DFT results

Calculations on an isolated pair of neutral Ca atoms (lowest electronic state found, the interaction energy over the bare nuclei's repulsion) with scalar-relativistic r2SCAN (remark: not checked against measurements) yield a screening function at r = 1.1 Å of 0.0123, a screening function at r = 1.2 Å of 0.00942, a screening function at r = 1.3 Å of 0.00723, a screening function at r = 1.4 Å of 0.00555, a screening function at r = 1.5 Å of 0.00425 and a screening function at r = 1.6 Å of 0.00327.
Calculations on an isolated pair of neutral Mg and Te atoms (lowest electronic state found, the interaction energy over the bare nuclei's repulsion) with scalar-relativistic r2SCAN (remark: not checked against measurements) yield a screening function at r = 0.2 Å of 0.245, a screening function at r = 0.25 Å of 0.189, a screening function at r = 0.3 Å of 0.151, a screening function at r = 0.35 Å of 0.123, a screening function at r = 0.45 Å of 0.0807 and a screening function at r = 0.5 Å of 0.0663.
With scalar-relativistic r2SCAN, we obtain for a two-atom system of uncharged Li and Ba in free space (lowest electronic state found, the interaction energy over the bare nuclei's repulsion) (remark: not checked against measurements) a screening function at r = 1.4 Å of 0.00682, a screening function at r = 1.5 Å of 0.00514, a screening function at r = 1.6 Å of 0.00386, a screening function at r = 1.8 Å of 0.00220, a screening function at r = 2 Å of 0.00128 and a screening function at r = 2.2 Å of 0.000748.
Calculations on an isolated pair of neutral Be and I atoms (lowest electronic state found, the interaction energy over the bare nuclei's repulsion) with scalar-relativistic r2SCAN (remark: not checked against measurements) yield a screening function at r = 1.6 Å of 0.000811, a screening function at r = 1.8 Å of -0.000957 and a screening function at r = 2 Å of -0.00186.
Calculations on a two-atom system of uncharged Y and Xe in free space (lowest electronic state found, the interaction energy over the bare nuclei's repulsion) with scalar-relativistic r2SCAN (remark: not checked against measurements) yield a screening function at r = 1.4 Å of 0.00314, a screening function at r = 1.5 Å of 0.00241, a screening function at r = 1.6 Å of 0.00185, a screening function at r = 1.8 Å of 0.00107, a screening function at r = 2 Å of 0.000613 and a screening function at r = 2.2 Å of 0.000346.
With scalar-relativistic r2SCAN, we obtain for an isolated pair of neutral Ni and Nb atoms (lowest electronic state found, the interaction energy over the bare nuclei's repulsion) (remark: not checked against measurements) a screening function at r = 0.6 Å of 0.0365, a screening function at r = 0.7 Å of 0.0228, a screening function at r = 0.8 Å of 0.0146, a screening function at r = 0.9 Å of 0.00954, a screening function at r = 1 Å of 0.00633 and a screening function at r = 1.1 Å of 0.00416.
With scalar-relativistic r2SCAN, we obtain for an isolated pair of neutral Ar and Rb atoms (lowest electronic state found, the interaction energy over the bare nuclei's repulsion) (remark: not checked against measurements) a screening function at r = 3 Å of 5.85e-05, a screening function at r = 3.25 Å of 3.06e-05 and a screening function at r = 3.5 Å of 1.81e-05.
Calculations on a two-atom system of uncharged Xe and Os in free space (lowest electronic state found, the interaction energy over the bare nuclei's repulsion) with scalar-relativistic r2SCAN (remark: not checked against measurements; lacks spin-orbit coupling, which matters here) yield a screening function at r = 2 Å of 0.000163, a screening function at r = 2.2 Å of 8.04e-05, a screening function at r = 2.4 Å of 3.81e-05, a screening function at r = 2.6 Å of 1.5e-05, a screening function at r = 2.8 Å of 4.26e-06 and a screening function at r = 3 Å of -5.46e-07.
Calculations on a two-atom system of uncharged Br and Cd in free space (lowest electronic state found, the interaction energy over the bare nuclei's repulsion) with scalar-relativistic r2SCAN (remark: not checked against measurements) yield a screening function at r = 0.3 Å of 0.125, a screening function at r = 0.35 Å of 0.0990, a screening function at r = 0.4 Å of 0.0802, a screening function at r = 0.45 Å of 0.0637, a screening function at r = 0.5 Å of 0.0507 and a screening function at r = 0.6 Å of 0.0341.
Calculations on a two-atom system of uncharged Br and W in free space (lowest electronic state found, the interaction energy over the bare nuclei's repulsion) with scalar-relativistic r2SCAN (remark: not checked against measurements; lacks spin-orbit coupling, which matters here) yield a screening function at r = 1.1 Å of 0.00391, a screening function at r = 1.2 Å of 0.00277, a screening function at r = 1.3 Å of 0.00192, a screening function at r = 1.4 Å of 0.00131, a screening function at r = 1.5 Å of 0.000877 and a screening function at r = 1.6 Å of 0.000551.
Calculations on an isolated pair of neutral B and Cs atoms (lowest electronic state found, the interaction energy over the bare nuclei's repulsion) with scalar-relativistic r2SCAN (remark: not checked against measurements) yield a screening function at r = 0.6 Å of 0.0550, a screening function at r = 0.7 Å of 0.0396, a screening function at r = 0.8 Å of 0.0295, a screening function at r = 0.9 Å of 0.0224, a screening function at r = 1 Å of 0.0170 and a screening function at r = 1.1 Å of 0.0126.
With scalar-relativistic r2SCAN, we obtain for an isolated pair of neutral He and Lu atoms (lowest electronic state found, the interaction energy over the bare nuclei's repulsion) (remark: not checked against measurements) a screening function at r = 0.8 Å of 0.0203, a screening function at r = 0.9 Å of 0.0150, a screening function at r = 1 Å of 0.0111, a screening function at r = 1.1 Å of 0.00814, a screening function at r = 1.2 Å of 0.00592 and a screening function at r = 1.3 Å of 0.00427.
Calculations on a two-atom system of uncharged Ag and Ta in free space (lowest electronic state found, the interaction energy over the bare nuclei's repulsion) with scalar-relativistic r2SCAN (remark: not checked against measurements; lacks spin-orbit coupling, which matters here) yield a screening function at r = 1.1 Å of 0.00337, a screening function at r = 1.2 Å of 0.00232, a screening function at r = 1.3 Å of 0.00160, a screening function at r = 1.4 Å of 0.00109, a screening function at r = 1.5 Å of 0.000744 and a screening function at r = 1.6 Å of 0.000499.
With scalar-relativistic r2SCAN, we obtain for an isolated pair of neutral Ca and Sr atoms (lowest electronic state found, the interaction energy over the bare nuclei's repulsion) (remark: not checked against measurements) a screening function at r = 2 Å of 0.000947, a screening function at r = 2.2 Å of 0.000613, a screening function at r = 2.4 Å of 0.000424, a screening function at r = 2.6 Å of 0.000309, a screening function at r = 2.8 Å of 0.000243 and a screening function at r = 3 Å of 0.000148.
With scalar-relativistic r2SCAN, we obtain for a two-atom system of uncharged H and Te in free space (lowest electronic state found, the interaction energy over the bare nuclei's repulsion) (remark: not checked against measurements) a screening function at r = 0.6 Å of 0.0587, a screening function at r = 0.7 Å of 0.0419, a screening function at r = 0.8 Å of 0.0291, a screening function at r = 0.9 Å of 0.0192, a screening function at r = 1 Å of 0.0115 and a screening function at r = 1.1 Å of 0.00563.
With scalar-relativistic r2SCAN, we obtain for a two-atom system of uncharged Ca and Br in free space (lowest electronic state found, the interaction energy over the bare nuclei's repulsion) (remark: not checked against measurements) a screening function at r = 0.25 Å of 0.190, a screening function at r = 0.3 Å of 0.149, a screening function at r = 0.35 Å of 0.120, a screening function at r = 0.4 Å of 0.0986, a screening function at r = 0.45 Å of 0.0788 and a screening function at r = 0.5 Å of 0.0631.
With scalar-relativistic r2SCAN, we obtain for a two-atom system of uncharged Ne and V in free space (lowest electronic state found, the interaction energy over the bare nuclei's repulsion) (remark: not checked against measurements) a screening function at r = 0.125 Å of 0.427, a screening function at r = 0.15 Å of 0.372, a screening function at r = 0.2 Å of 0.284, a screening function at r = 0.25 Å of 0.221, a screening function at r = 0.3 Å of 0.178 and a screening function at r = 0.35 Å of 0.147.
Calculations on a two-atom system of uncharged F and Pb in free space (lowest electronic state found, the interaction energy over the bare nuclei's repulsion) with scalar-relativistic r2SCAN (remark: not checked against measurements; lacks spin-orbit coupling, which matters here) yield a screening function at r = 1.5 Å of 0.000412, a screening function at r = 1.6 Å of -9.01e-05 and a screening function at r = 1.8 Å of -0.000655.
Calculations on a two-atom system of uncharged Zr and Pt in free space (lowest electronic state found, the interaction energy over the bare nuclei's repulsion) with scalar-relativistic r2SCAN (remark: not checked against measurements) yield a screening function at r = 0.35 Å of 0.0817, a screening function at r = 0.4 Å of 0.0642, a screening function at r = 0.45 Å of 0.0506, a screening function at r = 0.5 Å of 0.0398, a screening function at r = 0.6 Å of 0.0257 and a screening function at r = 0.7 Å of 0.0173.
With scalar-relativistic r2SCAN, we obtain for a two-atom system of uncharged He and Br in free space (lowest electronic state found, the interaction energy over the bare nuclei's repulsion) (remark: not checked against measurements) a screening function at r = 2.2 Å of 0.000542, a screening function at r = 2.4 Å of 0.000276, a screening function at r = 2.6 Å of 0.000135 and a screening function at r = 2.8 Å of 6.29e-05.
Calculations on a two-atom system of uncharged Li and Cr in free space (lowest electronic state found, the interaction energy over the bare nuclei's repulsion) with scalar-relativistic r2SCAN (remark: not checked against measurements) yield a screening function at r = 2.2 Å of -0.000884.
Calculations on a two-atom system of uncharged B and Os in free space (lowest electronic state found, the interaction energy over the bare nuclei's repulsion) with scalar-relativistic r2SCAN (remark: not checked against measurements; lacks spin-orbit coupling, which matters here) yield a screening function at r = 0.7 Å of 0.0242, a screening function at r = 0.8 Å of 0.0161, a screening function at r = 0.9 Å of 0.0106, a screening function at r = 1 Å of 0.00684, a screening function at r = 1.1 Å of 0.00404 and a screening function at r = 1.2 Å of 0.00211.
Calculations on a two-atom system of uncharged Ca and Tl in free space (lowest electronic state found, the interaction energy over the bare nuclei's repulsion) with scalar-relativistic r2SCAN (remark: not checked against measurements; lacks spin-orbit coupling, which matters here) yield a screening function at r = 1 Å of 0.00780, a screening function at r = 1.1 Å of 0.00573, a screening function at r = 1.2 Å of 0.00425, a screening function at r = 1.3 Å of 0.00317, a screening function at r = 1.4 Å of 0.00237 and a screening function at r = 1.5 Å of 0.00177.
With scalar-relativistic r2SCAN, we obtain for a two-atom system of uncharged Al and Kr in free space (lowest electronic state found, the interaction energy over the bare nuclei's repulsion) (remark: not checked against measurements) a screening function at r = 1.1 Å of 0.0113, a screening function at r = 1.2 Å of 0.00863, a screening function at r = 1.3 Å of 0.00652, a screening function at r = 1.4 Å of 0.00488, a screening function at r = 1.5 Å of 0.00362 and a screening function at r = 1.6 Å of 0.00269.